According to r²SCAN+rVV10, C24H24FeN6O2S2 (P-1) has a mean atoms-in-molecules (AIM) charge on N of -1.37 e, a mean atoms-in-molecules (AIM) charge on H of 0.12 e, a mean atoms-in-molecules (AIM) charge on Fe of 1.54 e, a mean atoms-in-molecules (AIM) charge on C of 0.25 e, a mean atoms-in-molecules (AIM) charge on O of -1.22 e and a mean atoms-in-molecules (AIM) charge on S of 0.20 e.
According to r²SCAN+rVV10, RbAuI3 (C2/m) has a mean atoms-in-molecules (AIM) charge on Rb of 0.85 e, a mean atoms-in-molecules (AIM) charge on Au of 0.06 e and a mean atoms-in-molecules (AIM) charge on I of -0.30 e.
According to r²SCAN+rVV10, CmAt3 (R-3) has an average Bader charge of Cm of 1.69 e and a mean atoms-in-molecules (AIM) charge on At of -0.56 e.
According to r2SCAN, Cr4SbSe8 (R-3m) has a mean atoms-in-molecules (AIM) charge on Cr of 1.23 e, a mean atoms-in-molecules (AIM) charge on Sb of 1.18 e and a mean atoms-in-molecules (AIM) charge on Se of -0.76 e.
At the r2SCAN level, LaAg(SeO4)2 (P-1) shows a mean atoms-in-molecules (AIM) charge on Ag of 0.79 e, a mean atoms-in-molecules (AIM) charge on La of 2.33 e, a mean atoms-in-molecules (AIM) charge on Se of 2.97 e and a mean atoms-in-molecules (AIM) charge on O of -1.13 e.
According to r²SCAN+U, GaCrF4 (C2/c) has a mean atoms-in-molecules (AIM) charge on Ga of 0.91 e, a mean atoms-in-molecules (AIM) charge on Cr of 2.08 e and a mean atoms-in-molecules (AIM) charge on F of -0.75 e.
At the r²SCAN+rVV10 level, Gd2NBr3 (P-1) shows a mean atoms-in-molecules (AIM) charge on Gd of 1.94 e, a mean atoms-in-molecules (AIM) charge on N of -1.71 e and a mean atoms-in-molecules (AIM) charge on Br of -0.73 e.
According to r2SCAN, Sr7Ir4O15 (P21) has a mean atoms-in-molecules (AIM) charge on Sr of 1.62 e, a mean atoms-in-molecules (AIM) charge on Ir of 1.63 e and a mean atoms-in-molecules (AIM) charge on O of -1.19 e.
At the r2SCAN level, Er2Pd2In (P4/mbm) shows a mean atoms-in-molecules (AIM) charge on Er of 1.59 e, a mean atoms-in-molecules (AIM) charge on Pd of -1.35 e and a mean atoms-in-molecules (AIM) charge on In of -0.48 e.
At the r2SCAN level, ZrTaNb (I4mm) shows a mean atoms-in-molecules (AIM) charge on Zr of 0.88 e, a mean atoms-in-molecules (AIM) charge on Ta of -0.55 e and a mean atoms-in-molecules (AIM) charge on Nb of -0.33 e.
At the r2SCAN level, Mg14ZrMn (Amm2) shows a mean atoms-in-molecules (AIM) charge on Mg of 0.49 e, a mean atoms-in-molecules (AIM) charge on Zr of -3.70 e and a mean atoms-in-molecules (AIM) charge on Mn of -3.01 e.
At the r2SCAN level, As3P (Cmcm) shows a mean atoms-in-molecules (AIM) charge on As of 0.07 e and a mean atoms-in-molecules (AIM) charge on P of -0.21 e.
According to r2SCAN, Y2HfFe9 (R-3m) has a mean atoms-in-molecules (AIM) charge on Y of 1.42 e, a mean atoms-in-molecules (AIM) charge on Hf of 1.51 e and a mean atoms-in-molecules (AIM) charge on Fe of -0.48 e.
According to r²SCAN+U, BaAcFeO4 (I4mm) has a mean atoms-in-molecules (AIM) charge on Ba of 1.52 e, a mean atoms-in-molecules (AIM) charge on Fe of 1.85 e, a mean atoms-in-molecules (AIM) charge on Ac of 2.24 e and a mean atoms-in-molecules (AIM) charge on O of -1.40 e.
According to r2SCAN, Mg3RuPd2Sn3 (P-62m) has a mean atoms-in-molecules (AIM) charge on Mg of 1.60 e, a mean atoms-in-molecules (AIM) charge on Ru of -1.27 e, a mean atoms-in-molecules (AIM) charge on Pd of -1.47 e and a mean atoms-in-molecules (AIM) charge on Sn of -0.19 e.
At the r²SCAN+rVV10 level, NdSbTe (P4/nmm) shows a mean atoms-in-molecules (AIM) charge on Nd of 1.65 e, a mean atoms-in-molecules (AIM) charge on Sb of -0.52 e and a mean atoms-in-molecules (AIM) charge on Te of -1.13 e.
According to r2SCAN, Ti2PtZn (I4/mmm) has a mean atoms-in-molecules (AIM) charge on Ti of 1.23 e, a mean atoms-in-molecules (AIM) charge on Pt of -2.00 e and a mean atoms-in-molecules (AIM) charge on Zn of -0.46 e.
According to r²SCAN+U+rVV10, Cu2SbBr6 (C2/m) has a mean atoms-in-molecules (AIM) charge on Cu of 0.63 e, a mean atoms-in-molecules (AIM) charge on Sb of 1.42 e and a mean atoms-in-molecules (AIM) charge on Br of -0.45 e.
According to r2SCAN, Mg2Ag3Ga (Cmmm) has a mean atoms-in-molecules (AIM) charge on Mg of 1.57 e, a mean atoms-in-molecules (AIM) charge on Ag of -0.99 e and a mean atoms-in-molecules (AIM) charge on Ga of -0.15 e.
At the r2SCAN level, Na2PdS8O26 (P21/c) shows a mean atoms-in-molecules (AIM) charge on Na of 0.93 e, a mean atoms-in-molecules (AIM) charge on Pd of 1.07 e, a mean atoms-in-molecules (AIM) charge on S of 3.92 e and a mean atoms-in-molecules (AIM) charge on O of -1.32 e.
According to r2SCAN, YMgPd5As2 (P4/mmm) has a mean atoms-in-molecules (AIM) charge on Y of 1.83 e, a mean atoms-in-molecules (AIM) charge on Mg of 1.60 e, a mean atoms-in-molecules (AIM) charge on Pd of -0.53 e and a mean atoms-in-molecules (AIM) charge on As of -0.39 e.
According to r²SCAN+rVV10, C13H11N3O3S (C2) has a mean atoms-in-molecules (AIM) charge on C of 0.40 e, a mean atoms-in-molecules (AIM) charge on H of 0.08 e, a mean atoms-in-molecules (AIM) charge on O of -1.17 e, a mean atoms-in-molecules (AIM) charge on N of -0.95 e and a mean atoms-in-molecules (AIM) charge on S of 0.29 e.
According to r²SCAN+rVV10, K4Cu8Te11 (C2/m) has a mean atoms-in-molecules (AIM) charge on K of 0.80 e, a mean atoms-in-molecules (AIM) charge on Cu of 0.16 e and a mean atoms-in-molecules (AIM) charge on Te of -0.41 e.
At the r2SCAN level, Mg2RhAg (Fm-3m) shows a mean atoms-in-molecules (AIM) charge on Mg of 1.58 e, a mean atoms-in-molecules (AIM) charge on Rh of -1.93 e and a mean atoms-in-molecules (AIM) charge on Ag of -1.22 e.
According to r²SCAN+rVV10, C8H14N2O9 (P21) has a mean atoms-in-molecules (AIM) charge on C of 1.01 e, a mean atoms-in-molecules (AIM) charge on H of 0.40 e, a mean atoms-in-molecules (AIM) charge on O of -1.24 e and a mean atoms-in-molecules (AIM) charge on N of -1.24 e.
At the r²SCAN+rVV10 level, C4H3O2N2I (P21) shows a mean atoms-in-molecules (AIM) charge on C of 0.95 e, a mean atoms-in-molecules (AIM) charge on H of 0.41 e, a mean atoms-in-molecules (AIM) charge on O of -1.26 e, a mean atoms-in-molecules (AIM) charge on N of -1.34 e and a mean atoms-in-molecules (AIM) charge on I of 0.18 e.
According to r²SCAN+rVV10, AgSn4Se8 (R-3m) has a mean atoms-in-molecules (AIM) charge on Ag of 0.40 e, a mean atoms-in-molecules (AIM) charge on Sn of 1.29 e and a mean atoms-in-molecules (AIM) charge on Se of -0.70 e.
At the r2SCAN level, CuAlOTe (P4/nmm) shows a mean atoms-in-molecules (AIM) charge on Cu of 0.16 e, a mean atoms-in-molecules (AIM) charge on Al of 2.06 e, a mean atoms-in-molecules (AIM) charge on O of -1.78 e and a mean atoms-in-molecules (AIM) charge on Te of -0.44 e.
At the r²SCAN+rVV10 level, LaBr2Cl (P21/m) shows a mean atoms-in-molecules (AIM) charge on La of 2.06 e, a mean atoms-in-molecules (AIM) charge on Br of -0.67 e and a mean atoms-in-molecules (AIM) charge on Cl of -0.72 e.
At the r2SCAN level, CaLaNi10 (Pmmm) shows a mean atoms-in-molecules (AIM) charge on Ca of 1.36 e, a mean atoms-in-molecules (AIM) charge on La of 1.44 e and a mean atoms-in-molecules (AIM) charge on Ni of -0.28 e.
According to r2SCAN, MgSi (Cmcm) has a mean atoms-in-molecules (AIM) charge on Mg of 1.57 e and a mean atoms-in-molecules (AIM) charge on Si of -1.57 e.
At the r2SCAN level, LiBaRh2As2 (P-3m1) shows a mean atoms-in-molecules (AIM) charge on Li of 0.85 e, a mean atoms-in-molecules (AIM) charge on Ba of 1.24 e, a mean atoms-in-molecules (AIM) charge on Rh of -0.54 e and a mean atoms-in-molecules (AIM) charge on As of -0.51 e.